Computed values

optB86b-vdW predicts that a parallel bilayer of GaSe in AbbA AbbA stacking (under a vertical pressure of 4 GPa, sites lettered from the bottom, anions in capitals) (remark: not checked against measurements; sensitive to the choice of valence shells) has a relative energy (enthalpy) with respect to AbbA BccB stacking of 266.54 meV per unit cell and a vertical distance between the nearest atomic planes of adjacent layers of 3.393 Å.